{"formula": "Si0.09375Ge0.90625/Si0.875Sn0.125 on Si(001)", "xc": "HSE06 with spin–orbit coupling", "Ec(second layer) - Ec(first layer) [eV]": -0.374, "Ev(first layer) - Ev(second layer) [eV]": 0.461, "theoretical bandgap of the first layer [eV]": 0.513, "theoretical bandgap of the second layer [eV]": 0.600}
{"formula": "β-Al0.25In0.25Ga1.5O3/β-(AlxGa1−x)2O3 (x = 0.25) heterojunction, coherently strained to (010)-oriented β-Ga2O3", "xc": "a dielectric-dependent hybrid with spin–orbit coupling", "remark": "this method failed a lab check: barrier for holes", "Ev(first layer) - Ev(second layer) [eV]": -0.0453}
{"formula": "F-43m ZnTe(110) on Pnma GeS(100)", "xc": "r²SCAN+rVV10", "interface separation energy [J/m^2]": 0.250, "d_min (film–substrate) [angstrom]": 3.52, "interface dipole (ID) [eV]": -0.0621}
{"formula": "Im-3m V(110) on F-43m ZnS(110)", "xc": "r²SCAN+rVV10", "d_min (film–substrate) [angstrom]": 2.35, "interface dipole (ID) [eV]": 0.369}
{"formula": "single-layer InSe supported on VS2", "xc": "r²SCAN+rVV10", "work per unit area to rigidly separate the interface [J/m^2]": 0.258, "out-of-plane spacing between the 2D layer and the electrode [angstrom]": 3.32, "WF of the contact [eV]": 5.68, "vacuum-level shift ΔE_vac upon sheet adsorption [eV]": -0.258}
{"formula": "GaN (11-20) [P6_3mc] covered by Cu (100) [Fm-3m]", "xc": "r²SCAN+rVV10", "d_min (film–substrate) [angstrom]": 2.02, "interface dipole (ID) [eV]": -0.00147}
{"formula": "Fm-3m LiCl(100) on F-43m AlP(100)", "xc": "r²SCAN+rVV10", "interface separation energy [J/m^2]": 0.427, "d_min (film–substrate) [angstrom]": 2.24, "interface dipole (ID) [eV]": -1.36}
{"formula": "Ni(001) on CuAlO2(01−12) (delafossite structure)", "xc": "r²SCAN+rVV10", "remark": "this method failed a lab check: a work of adhesion's change between two substrates", "work of interfacial separation per unit area [J/m^2]": 1.80, "Wad (capped at 2γ_metal) [J/m^2]": 1.80, "contact angle [degrees]": 112}